Calculated properties

| compound | space group | system | theory | remark | result |
|---|---|---|---|---|---|
| Co₄NiVS₈ | R3m | +2% biaxial strain in the (0001) plane | PBEsol+DMFT | - | largest long-lived d-shell local moment in the paramagnetic state 1.656 μB; largest instantaneous d-shell magnetic moment 1.970 μB |
| Cd₅S₄Se | I4/m | - | DFT (PBEsol) | - | arithmetic mean of the Voigt and Reuss shear moduli 37.14 GPa; modulus of elasticity (Hill average) 96.64 GPa; C11 136.3 GPa; C12 55.68 GPa; C13 50.98 GPa; C33 140.2 GPa |
| TiTa₃B₄ | Pmm2 | +2.4% uniaxial strain along [001] | DFT (r2SCAN) | - | unit-cell edge length a 3.112 angstrom; cell parameter along the b axis 3.254 angstrom; c lattice constant 8.871 angstrom; calculated density 11.72 g/cm³; average nearest-neighbor distance ⟨d_NN⟩ 2.119 angstrom; minimum first-shell distance around Ta 2.387 angstrom |
| Ti3Sn | Pm-3m | +2.25% shear strain between [110] and [001] | DFT (LDA) | - | DOS near E_F (about ±0.2 eV) 1.474 states/eV per atom; total energy per atom referenced to zero strain 2.539 meV/atom; shear stress component 2.160 GPa |
| PbCd₄S₃Se₂ | R3m | - | DFT (r2SCAN) | - | m_e* 0.21 m₀ |
| C₂₀H₂₈Br₂O₄ | P2₁/c | at 4 GPa | SCAN+rVV10 | doubtful | m_e* 5.39 m₀ |
| C₁₈H₁₀Cl₂O₂S₂ | P1̄ | -1.2% uniaxial strain along [100] | r2SCAN+D3(BJ) | doubtful | m_e* 6.18 m₀ |
| FeMn₂Ni | P2/m | on the lattice of FePd2Ni | PBEsol+DMFT | - | largest long-lived d-shell local moment in the paramagnetic state 3.422 μB; largest instantaneous d-shell magnetic moment 3.610 μB |
| FeIr₄Cd₃ | P4/mmm | - | PBEsol+DMFT | - | theoretical E_g 0.0 eV |
| MnCuCo4Sn2 | P4/mmm | +1.5% biaxial strain in the (001) plane | DFT (PBEsol) | - | volume 13 Å³/atom |
| Y₃ScO₆ | R3̄ | - | vdW-DF2 | - | m_e* 0.68 m₀ |
| CS2 | P42/mnm | at 2 GPa | r2SCAN+rVV10 | doubtful | m_h* (harmonic average over directions) 0.760 m₀ |
| delafossite YCuO2 | R-3m | - | hybrid DFT (HSE06) | - | theoretical E_g^dir 4.027 eV; arithmetic mean of the Voigt and Reuss shear moduli 39.04 GPa; modulus of elasticity (Hill average) 106.1 GPa; C11 194.4 GPa; C12 65.92 GPa; C13 86.60 GPa |
| Pb₃SrTa₂O₉ | P3̄m1 | - | MS1 | - | volume 16 Å³/atom |
| KrF₃ | P2₁/c | - | DD-RSH-CAM | - | theoretical E_g 8.2 eV |
| CrCo₂Ir₂ZnGa₂ | P4mm | - | HISS | doubtful | volume 14 Å³/atom |
| ScCl₃ | Pmmn | - | vdW-DF | - | theoretical E_g 2.6 eV |
| Ti₂CoGe₂ | C2/m | at 15 GPa | hybrid DFT (HSE06) | doubtful: the average over energy may be far from the value at the Fermi level itself, and can even change the other way | DOS near E_F (about ±0.2 eV) 0.388 states/eV per atom |
| TiCo₂Si₆ | P3̄m1 | - | OFR2 | - | formation energy per atom -0.4 eV per atom |
| double perovskite Ca₂CoTeO₆ | - | spins alternating (001) planes | DFT (r2SCAN) | - | theoretical E_g^dir 1.689 eV |
| Ag₂In₂GaSn₃ | C222 | -1% biaxial strain in the (100) plane | DFT (LDA) | - | DOS near E_F (about ±0.2 eV) 0.354 states/eV per atom |
| Sn₃S₅Te | P3m1 | - | HSE06+D3(BJ) | doubtful: it includes the strain energy of another functional's geometry | formation energy per atom -0.5 eV per atom |
| MgGeAs2 | I-42d | at 0.5 GPa | WC | - | volume 25 Å³/atom |
| C2H12F6N6Ti | C2/m | +2.4% biaxial strain in the (001) plane, other dimensions held | G0W0+BSE | doubtful: the cells may be in different spin or electronic states, so their differences needn't come from the stated change | binding energy of the lowest Q = 0 exciton 1.873 eV |